Task: estimate the r2SCAN+rVV10 result for the band of the C-C stretch of CH bonded to two C and Hf (2 modes per cell) at the reacting site after the step O-H* + (O)2Hf(C5H5)(NMe2)* → (O)3Hf(C5H5)* + HNMe2 (earlier: HfCp(NMe2)3 binds at O-H and loses NMe2 as HNMe2, then the grafted group loses NMe2 as HNMe2 to another O-H) on amorphous SiO2 slab bearing 4.1 OH per square nanometer of surface (cell area 1.5 nm²) (remark: such values missed their lab check in r2SCAN+rVV10; one small patch, and a learned potential made the glass; the product may have lower forms).
Answer: intensity-weighted average harmonic wavenumber 1392 cm⁻¹ and harmonic band position after H → D exchange 1364 cm⁻¹

Q: What does RPBE on r2SCAN geometries give for iridium replacing silicon in TiSi2 [#63] (most favorable crystallographically distinct site, rich conditions limited only by the pure elements or spontaneous vacancies, no other intermetallics or compounds included) (remark: not checked against measurements)?
A: The defect formation energy of dissolved Ir, Ti-rich chemical potentials, bulk Ir reference is -1.28 eV and the defect formation energy of dissolved Ir, Si-rich chemical potentials, bulk Ir reference is -0.60 eV.

Task: estimate the r2SCAN ΔSCF on r2SCAN+rVV10 geometries result for a surface Ni atom (bonded to 9 Ni, and to N of the adsorbate; 0.1 Å above the adsorbate-free surface's top heavy atom; one of 2 alike) beside the adsorbed product of the step N2H4 → NHNH2* + H* (N2H4 dissociates at a bond to H) on adsorbate-free Ni (111) facet (adsorbed at an areal density of 1.20/nm²) (remark: its calibration, in a metal, may not carry over; the product may have lower forms; about the mean of a spin-split line).
Answer: Ni 2p3/2 BE (vs. E_F, one-point calibration to experiment) 852.17 eV

Q: What does DD-PBE0 on HSE06 geometries give for the antimony-gold pair (Sb_{Si}–Au_{Si}) in c-Si (charge +1, spin 1/2, about Cs symmetry, nucleus: Si with 3 Si at 2.31 to 2.40 Å and 1 Au at 2.41 Å, 4.02 Å from the atom with the most spin, mean of 2 alike) (remark: the ground state is unsure; the isotropic part lacks core polarization)?
A: The isotropic part of the ²⁹Si hyperfine tensor is -9.35 MHz and the silicon-29 dipolar hyperfine coupling constant (A∥ − A_iso)/2 is -6.00 MHz.

Q: What does PBEsol on r2SCAN geometries give for In migration by the vacancy mechanism in WC [P-6m2] (on C's site, paired with a vacancy of C) (remark: the same calculation in r2SCAN missed its lab check; an upper bound)?
A: The activation energy for diffusion with a frozen-in vacancy concentration is 2.65 eV.

Q: What does CCSD(T)//ωB97X-D3(BJ) give for the gas-phase dissociative electron attachment e⁻ + GeMe3(NCO) → GeMe3⁻ + NCO (remark: not checked against measurements)?
A: The thermochemical reaction threshold ΔE(0 K) is 3.36 eV.

Task: estimate the DFT-r2SCAN result for Zn2SnO4 (P4122) with Zr on 6.25% of the Zn sites (1.5×10²¹ cm⁻³) (periodic array of neutral dopants, site beside 6 O, at the undoped r2SCAN lattice, site symmetry 2, no spin-orbit coupling) (remark: not checked against measurements).
Answer: theoretical undoped host band gap 2.006 eV

Q: What does PBE0-D3(BJ) on r2SCAN+rVV10 geometries give for one Kr atom in amorphous-phase Al2SiO5 (at one cell's bottleneck, in a ring of 5 Al, 1 Si and 6 O atoms, centred 1.09 Å from the nearest atom of the undisturbed glass, closest contact Kr to Al 2.42 Å) (remark: not checked against measurements; a learned potential made the glass; bonds of the glass change; counted from a lower form of the glass)?
A: The E_TS − E_min for diffusion (TS: highest point of the easiest path through the glass, min: lowest-energy site) is 4.04 eV.

Q: What does LAK on r2SCAN geometries give for an O atom (bonded to 1 Ga and 3 Zn; 2.90 Å from the defect) at an O vacancy holding one H (charge +1; as H on metal; the missing O was bonded to 2 Ga and 2 Zn; nearest metals Zn at 1.7 Å, Ga at 1.9 Å, Ga at 2.3 Å, Zn at 2.4 Å and Ga at 3.4 Å) in a-InGaZnO (In:Ga:Zn = 1:3:2) (remark: such values missed their lab check; a learned potential made the glass)?
A: The nuclear quadrupole coupling constant C_Q of ¹⁷O is 2.80 MHz.

Q: What does DFT-HSE06 give for an O vacancy near the interface of Hf0.5Zr0.5O2 on SiO2 on Si(001) (lower Si(001)/a-SiO2 interface (interface 4), 1.3 Å into the a-SiO2, site bonded to 2 Si) (remark: one site in one model; one charge is only metastable; this method missed its lab check; includes rebonding)?
A: The ΔQ between the relaxed geometries of charge states +2 and 0 is 10.7 amu^½ Å.

Q: What does ωB97M-V/SMD//B3LYP-D4 give for the aqueous cleavage of the Ge-Ge bond of Ge(GeH3)(OH)2-GeH3 (a cluster model of germanium) by HF2⁻ (2 further explicit waters, etchant at 1 mol/L, direct path with no adduct) (remark: this method missed its lab check; ωB97M-V's barriers for Ge and SiGe are far above those from measured etch rates)?
A: The ΔG‡ component at 25 °C from the electronic energy in vacuum is -12.6 kJ mol⁻¹, the ΔΔG‡_solv (continuum model, 25 °C) is 97.8 kJ mol⁻¹, the zero-point energy contribution to the Gibbs free energy of activation at 25 °C is -10.2 kJ mol⁻¹, the thermal enthalpy term in the activation free energy at 25 °C is 0.3 kJ mol⁻¹ and the entropic contribution (−TΔS‡) to the Gibbs free energy of activation at 25 °C is 49.4 kJ mol⁻¹.

Q: What does HSE06 (relaxed in HSE06) give for interstitial O in non-crystalline In-Zn oxide of metal ratio In:Zn = 5:1 (at a site where it rests at charge 0 as a peroxide ion, with O bonded to In at 2.31 Å, In at 2.36 Å, In at 2.42 Å, and O bonded to Zn at 2.06 Å, In at 2.20 Å, In at 2.39 Å, Fermi level at the conduction band minimum, against ½O2) (remark: a learned potential made the glass; not checked against measurements, and a related check on crystals missed; one site in one model; a lower form of another sort isn't counted)?
A: The E_form, charge state -1 is 0.64 eV.

Q: What does LAK with a full core hole on r2SCAN geometries give for an O atom (of a hydroxyl; neighbours In at 2.19 Å (which has 5 O), In at 2.31 Å (6 O), In at 2.47 Å (5 O); H at 0.974 Å; 0.97 Å from the defect) at interstitial H (charge +1; as a hydroxyl; nearest metals In at 2.6 Å, In at 2.7 Å, In at 3.1 Å, In at 3.3 Å and In at 3.4 Å) in amorphous In2O3 (remark: such values missed their lab check; a learned potential made the glass; includes a lasting rearrangement of the glass)?
A: The defect-induced shift of the same atom's O K-edge onset is 2.31 eV and the O K-edge XAS spectral centroid relative to that of the same atom in the absence of the defect is 0.88 eV.

Task: estimate the LAK ΔSCF on r2SCAN geometries result for the O atom (of those within 4 Å) whose 1s level changes most at an O vacancy holding two H (charge 0) in amorphous InGaZnO4 of low density (5.24 g/cm³) (remark: not checked against measurements; a learned potential made the glass; some sites include a lasting rearrangement of the glass).
Answer: mean shift in O 1s core-electron binding energy (ΔCEBE) across 9 sites, measured from the oxygen average in the defect-free film 0.10 eV, E_b(O 1s, lowest of 9 sites) − E_b(O 1s, defect-free film mean) -0.90 eV, O 1s core-level binding energy shift relative to the O average in the defect-free film (maximum over 9 sites) 0.85 eV and 1σ scatter in ΔE_B(O 1s) over 9 sites 0.51 eV

Task: estimate the binary-encounter-Bethe (BEB) theory on G0W0 levels//ωB97X-D3(BJ) result for gaseous Sn(NH2)2 (name: diamidotin) (remark: not checked against measurements).
Answer: 70 eV total electron ionisation (EI) cross-section 10.3 Å², 100 eV total electron ionisation (EI) cross-section 9.80 Å², 200 eV total electron ionisation (EI) cross-section 7.52 Å², 500 eV total electron ionisation (EI) cross-section 4.30 Å² and 1000 eV total electron ionisation (EI) cross-section 2.58 Å²

Task: estimate the RPBE//rev-vdW-DF2 result for CH3C(CH)OH on Al/Ru-terminated RuAl(110) (remark: the same calculation in rev-vdW-DF2 missed its lab check).
Answer: E_form (ref. CH4(g), H2O(g), H2(g)) 3.62 eV

Q: What does DD-PBE0 on HSE06 geometries give for the vacancy-yttrium pair (V_{N}–Y_{Al}) in wurtzite AlN (charge +2, spin 1/2, about Cs symmetry, nucleus: N with 4 Al at 1.84 to 1.92 Å, 1.84 Å from the atom with the most spin, mean of 2 alike)?
A: The isotropic part of the nitrogen-14 hyperfine tensor is 7.81 MHz, the nitrogen-14 anisotropic hyperfine parameter (A∥ − a)/2 is 2.02 MHz, the ¹⁴N nuclear quadrupole coupling constant is 0.47 MHz and the ∫(ρ↑ − ρ↓) dV over the atom's Voronoi cell is 0.039 electrons.

Task: estimate the one-shot HSE06 on r2SCAN+rVV10 orbitals and geometries result for a freestanding (001)-oriented tetragonal HfO2 (P42/nmc) thin film with a thickness of 2 cation layers (reference cell for hkl: 3.6 × 3.6 × 5.2 Å, adsorbate loading per face: 2 H2O per 25 Å²) (remark: this method missed its lab check; it may have no barrier to the lower form; sensitive to the arrangement of H; only metastable; the k-mesh can miss a band edge).
Answer: ionization energy from the bulk VBM at the surface with the higher vacuum level 6.60 eV and ionization energy from the bulk VBM at the surface with the lower vacuum level 6.11 eV

Q: What does RPBE//r2SCAN+rVV10 give for the reaction O(surface) + H2S(g) → S(surface) + H2O(g) on S-substituted MgO(100) (2.8 O per nm² replaced, starting from the bare surface) (1.41 nm² surface cell) (remark: not checked against measurements)?
A: The avg. reaction energy, zero to current coverage is 0.40 eV and the average reaction energy from 0.7 per nm² to this coverage is 0.45 eV.

Task: estimate the TASK result for interstitial F near the a-Al2O3/a-InGaZnO4 interface (6.3 Å deep in a-InGaZnO4 from interface 2, 2 In bonded in charge state +1, 2 In + 1 Zn bonded in charge state -1) (remark: one site in one model; shallow levels aren't counted; includes a wider rearrangement of the stack; the defect moves or rebonds away from this site; its depth differs with its charge).
Answer: stable defect charge at E_F − E_V = 0, with E_V that of a-InGaZnO4 1 e and equilibrium defect charge in the n-type limit, E_F = E_C of amorphous InGaZnO4 -1 e

Task: estimate the PBEsol ΔSCF on r2SCAN+rVV10 geometries result for a surface Zn atom (bonded to 3 O, and to O of the adsorbate; 1.4 Å below the adsorbate-free surface's top heavy atom) beside intact adsorbed iPrOH on hydroxylated wurtzite ZnO(0001) (5.6 bridging OH/nm²) (adsorbed at an areal density of 0.92/nm²) (remark: the slab has an unscreened polarization field; the slab's own field lowers the top's lines by roughly 0.2 eV against the substrate's; its calibration, in a metal, may not carry over; at best metastable, as a reacted form is lower; a bond of the surface opens).
Answer: BE(Zn 2p3/2) relative to E_vac of the surface prior to adsorption (single-line experimental calibration) 1024.19 eV

Q: What does r2SCAN-D4//ωB97X-D3(BJ) give for the gas-phase protolysis Sc(Me-amd)Cp2 + HI → Sc(Me-amd)CpI + CpH (Me-amd: N,N'-dimethylacetamidinate) (remark: the same calculation in ωB97M-V missed its lab check on activation energies)?
A: The ΔH‡(298 K) relative to separated reactants on the singlet surface is 14.1 kJ mol⁻¹.

Task: estimate the rev-vdW-DF2 result for CN* on Al/Cu-terminated η2-CuAl(001) (b < c < a) (surface cell area 1.23 nm²) (remark: not checked against measurements).
Answer: coverage-dependent average formation energy per adsorbate, θ = 0.8 nm⁻², relative to CH4, NH3 and H2 in the gas phase 1.90 eV and coverage-dependent average formation energy per adsorbate, θ = 4.1 nm⁻², relative to CH4, NH3 and H2 in the gas phase 2.03 eV

Q: What does RPBE ΔSCF on r2SCAN+rVV10 geometries give for a surface Ti atom (bonded to H and 9 Ti, and to C and Si of the adsorbate; 0.3 Å below the adsorbate-free surface's top heavy atom; one of 2 alike) beside reacted SiMe3Cl (split into C3H7Si (on Ti), 2 × H (on Ti) and Cl (on Ti)) on bare Ti(0001) (coverage 0.84 per nm²) (remark: its lab check passed, but had no case like this; other products may be lower)?
A: The Ti 2p3/2 BE (vs. E_F, one-point calibration to experiment) is 453.58 eV and the ΔBE(Ti 2p3/2) vs. the substrate peak is -0.15 eV.